Within r2SCAN+rVV10, C diffusion in bulk Rh (remark: the same calculation in r2SCAN missed its lab check) is found to have an activation energy of diffusion, E_a, with any defect formation energy included of 1.68 eV.
gaseous YOBr (name: bromooxoyttrium) was studied in G0W0@ωB97X-D3(BJ)//ωB97X-D3(BJ) (remark: not checked against measurements), where its binding energy of occupied level 7 counted down from the HOMO, degenerate levels counted once equals 22.4 eV, its binding energy of occupied level 8 counted down from the HOMO, degenerate levels counted once equals 24.2 eV and its binding energy of occupied level 9 counted down from the HOMO, degenerate levels counted once equals 32.8 eV.
Within rev-vdW-DF2, fluorine diffusion from below toward the Mo(111) surface (most weakly bound atom of a 9.7 atoms/nm² F adlayer (5 per cell), the rest remaining adsorbed, from its most stable site at a depth of 2.15–4.3 Å to its most stable subsurface site within 2.15 Å of the surface) (remark: not checked against measurements; metastable, as a structure with another adatom moved lies lower) is found to have an energy barrier for the entire pathway, neglecting zero-point vibrational energy of 0.25 eV, a ZPE(TS) − ZPE(IS) of -0.03 eV and a pre-exp. factor (300 °C) of 8.3e+12 s⁻¹.
Within DFT-r2SCAN, an O atom (bonded to 1 In, 2 Ga and 1 Zn at 1.88 to 2.61 Å) in a-In–Ga–Zn–O with cation ratio In:Ga:Zn = 2:3:1 (pristine, quenched model 7) (remark: such values missed their lab check; a learned potential made the glass) is found to have a C_Q(¹⁷O) of -4.40 MHz and a quadrupole asymmetry parameter η of 0.74.
Within binary-encounter-Bethe (BEB) theory on G0W0 levels//ωB97X-D3(BJ), gaseous SiMe3(SH) (name: trimethyl(sulfanyl)silane) (remark: not checked against measurements) is found to have an electron-impact ionization rate constant (Maxwellian EEDF, T_e = 2 eV) of 4.5e-16 m³/s, an electron-impact ionization rate constant (Maxwellian EEDF, T_e = 3 eV) of 3.7e-15 m³/s, an electron-impact ionization rate constant (Maxwellian EEDF, T_e = 5 eV) of 2.5e-14 m³/s and an electron-impact ionization rate constant (Maxwellian EEDF, T_e = 10 eV) of 1.3e-13 m³/s.
an Ir atom inserted into amorphous LaAlO3 (charge state 0, averaged over cells) was studied in DD-PBE0 on r2SCAN geometries (remark: not checked against measurements; a learned potential made the glass), where its energy barrier to migrate 10 Å from the most stable site equals 1.87 eV.
the surface reaction SiClOCH3* → CH3O* + SiCl* on the Si termination of HfSi(210) indexed with b < c < a was studied in optB88-vdW//rev-vdW-DF2 (remark: not checked against measurements), where its reaction energy at infinite separation of the adsorbed species equals -0.05 eV.
Gd_Be in alpha-BeO was studied in G₀W₀@r2SCAN + r2SCAN relaxation energies (remark: the host's gap may be too narrow; not converged with the cell's size; not checked against measurements; 4f levels left out), where its trap level E_t − E_v (-/0) equals 9.10 eV and its trap level E_t − E_v (2-/-) equals 9.40 eV.
InAlP2 in the P-4m2 structure with 12.5% C occupancy of the In sublattice (1.4×10²¹ cm⁻³) (chemically ordered alloy, neutral supercell dopants, host r2SCAN lattice constants, m site symmetry, SOC neglected) was studied in LAK on r2SCAN geometries (remark: not checked against measurements; another form is close in energy, and other methods may prefer it), where its shift on doping of the fourth-lowest level into which the conduction band edge splits (minority spin) equals 0.741 eV, its spectral weight of the fourth-lowest level into which the conduction band edge splits (minority spin) equals 11 %, its shift on doping of the fifth-lowest level into which the conduction band edge splits (minority spin) equals 1.043 eV and its spectral weight of the fifth-lowest level into which the conduction band edge splits (minority spin) equals 7 %.
Ga_P in ZB InP (charge -1, spin 1/2, about C1 symmetry, nucleus: In with 1 Ga at 2.53 Å and 3 P at 2.57 to 2.61 Å, 2.53 Å from the atom with the most spin) was studied in r2SCAN on HSE06 geometries (remark: the isotropic part lacks core polarization; in a test radical the isotropic part was over 25% off the all-electron value), where its isotropic hyperfine coupling constant a_iso for ¹¹⁵In equals 75.4 MHz and its ¹¹⁵In anisotropic HF coupling A_aniso (A∥ = A_iso + 2A_aniso) equals 13.7 MHz.
Within r2SCAN on HSE06 geometries, the (N_O + Hf_Zr) complex in monoclinic ZrO2 (charge +2, spin 1/2, on the O site with 3 Zr at a mean 2.09 Å, about C1 symmetry, nucleus: Zr with 7 O at 2.07 to 2.31 Å, 3.15 Å from the atom with the most spin) is found to have an e²qQ/h (⁹¹Zr) of -43.5 MHz and an integrated spin magnetization in the atom's Voronoi volume of 0.007 electrons.
Within HISS, the Cl dopant at the O site of amorphous In-Zn-O with cation ratio In:Zn = 5:1 (3-fold O site, pre-defect bonds to In of 2.04/2.07/2.11 Å) (remark: a learned potential made the glass; not checked against measurements; one site in one model; one of its charges may have a lower form; it settled at another place or with other bonds) is found to have a trap depth E_c − E_t (-/+) of -1.92 eV.
The adsorbed product of the step O-H* + AlMe3 → O-AlMe2* + CH4 on a-Al2O3 (7.2 OH/nm²) (adsorbate coverage of 0.90 per nm²) was studied in r2SCAN on r2SCAN+rVV10 geometries (remark: one small patch, and a learned potential made the glass; the surface is metastable, as it has a lower form; the product may have lower forms), where its adsorbate-induced VL shift vs. the surface before adsorption equals -0.16 eV.
Within DFT-r2SCAN, C bound to a monovacancy in Zr (P6_3/mmc) (exposed to CH4 and H2 at 1 bar each, equilibrium vacancy population, compound formation suppressed) (remark: not checked against measurements; a site further from the vacancy may bind it more) is found to have a base-10 logarithm of the solid solubility of carbon at 100 °C in atoms per matrix atom of -11.7 and a base-10 logarithm of the solid solubility of carbon at 400 °C in atoms per matrix atom of -3.8.
An O atom (bonded to 2 In and 1 Ga; 2.30 Å from the defect) at an O vacancy holding one H (charge -1; as H on metal; the missing O was bonded to 1 In and 3 Ga; nearest metals In at 1.5 Å, Ga at 1.7 Å, Ga at 2.1 Å, Ga at 2.7 Å and Ga at 3.0 Å) in a-InGaO (In:Ga = 1:1) was studied in DFT-r2SCAN (remark: such values missed their lab check; a learned potential made the glass; metals trap two of the electrons, and in HSE06 such forms are almost never as stable as charge +1; includes a lasting rearrangement of the glass), where its C_Q(¹⁷O) equals 4.13 MHz and its quadrupole asymmetry parameter η equals 0.53.
Within r2SCAN on HSE06 geometries, the (C_i + Ti_Si) complex in 4H-SiC (P6_3mc) (4H polytype, charge +1, spin 1/2, on the quasi-cubic site of Si, about Cs symmetry, nucleus: C with 3 Si at 1.84 to 1.86 Å and 1 Ti at 2.02 Å, 2.89 Å from the atom with the most spin) (remark: this charge is never the stable one) is found to have an integrated spin magnetization in the atom's Voronoi volume of 0.054 electrons.
the aqueous equilibrium [Rh(H2O)6]³⁺ + C5H7O2⁻ ⇌ [Rh(C5H7O2)(H2O)4]²⁺ + 2 H2O (ligand, in any protonation state: acetylacetonate) was studied in ωB97M-V/C-PCM//B3LYP-D4 with no outer waters (remark: the same calculation in ωB97M-V/SMD missed its lab check), where its log10 of the stability constant at 25 °C equals 40.7.
Within ωB97M-V//ωB97X-D3(BJ), the gas-phase dissociative electron attachment e⁻ + YCl2(NEt2) → YCl2⁻ + NEt2 (remark: not checked against measurements) is found to have a thermochemical threshold at 0 K of 2.25 eV.
Within r2SCAN+rVV10, the reaction H2O → OH* + H* (dissociative adsorption) on 0.5 ML O/W(110) in the (2×1) phase with O in threefold hollows (1.13 nm² supercell) (remark: not checked against measurements) is found to have an energy of adsorption before reaction, with negative values for bound states of -0.74 eV, a reaction energy relative to the separated reactants of -0.48 eV and a reaction energy at the most stable site found, from separated reactants to product of -1.85 eV.
the gas-phase protolysis Al(C2H5)(NH2)2 + NH3 → Al(NH2)3 + C2H6 was studied in transition-state theory with Eckart tunneling on PW6B95-D3(BJ)//ωB97X-D3(BJ) (remark: the same calculation in ωB97M-V missed its lab check on rates), where its log10 k_HPL at 100 °C (k in cm³/molecule/s) equals -19.2, its log10 k_HPL at 200 °C (k in cm³/molecule/s) equals -18.1, its log10 k_HPL at 300 °C (k in cm³/molecule/s) equals -17.2 and its log10 k_HPL at 400 °C (k in cm³/molecule/s) equals -16.5.
Within PBEsol on HSE06 geometries, Li on Ga's site next to Si on Ga's site in beta-Ga2O3 (C2/m) (charge 0, spin 1/2, on the Ga site with 4 O at a mean 1.84 Å and the Ga site with 4 O at a mean 1.84 Å, about C1 symmetry, nucleus: Li with 4 O at 1.86 to 1.99 Å, part of the defect, 1.99 Å from the atom with the most spin) is found to have a ⁷Li isotropic hyperfine coupling constant of -2.46 MHz, a dipolar HFCC A_dip of ⁷Li (A∥ = A_iso + 2A_dip) of 1.77 MHz, a ⁷Li quadrupolar coupling constant C_Q of 0.16 MHz and an integrated spin magnetization in the atom's Voronoi volume of -0.003 electrons.
The (O_i + Zr_Y) complex in cubic Y2O3 (charge -1, on the Y site with 6 O at 2.25 to 2.33 Å, atom: Zr with 7 O at 2.06 to 2.48 Å, part of the defect) was studied in r2SCAN ΔSCF (remark: such values missed their lab check, which had only other elements), where its Zr 3d core-level binding energy shift relative to substitutional Zr on the Y site in charge state +1 equals -0.62 eV, its Zr 3d initial-state CLS vs. Zr_Y (q = +1) equals -0.56 eV and its core-hole screening contribution to the Zr 3d binding-energy shift with respect to substitutional Zr_Y with charge +1 equals -0.06 eV.
Within binary-encounter-Bethe (BEB) theory on G0W0 levels//ωB97X-D3(BJ), gaseous AuCl(CO) (name: carbonylchlorogold) (remark: not checked against measurements) is found to have an electron-impact ionization rate constant (Maxwellian EEDF, T_e = 2 eV) of 2.9e-16 m³/s, an electron-impact ionization rate constant (Maxwellian EEDF, T_e = 3 eV) of 2.5e-15 m³/s, an electron-impact ionization rate constant (Maxwellian EEDF, T_e = 5 eV) of 1.6e-14 m³/s and an electron-impact ionization rate constant (Maxwellian EEDF, T_e = 10 eV) of 8.5e-14 m³/s.
A C atom (bonded to 3 H and C; one of 2 alike) of intact adsorbed SiH3(NEt2) on a-HfO2 (6.7 OH/nm²) (adsorbate coverage of 0.84 per nm²) was studied in PBEsol ΔSCF on r2SCAN+rVV10 geometries (remark: not checked against measurements; one small patch, and a learned potential made the glass), where its core-level C 1s binding-energy shift (relative to C bonded to 3 H and C in gaseous SiH3(NEt2)) equals -1.14 eV.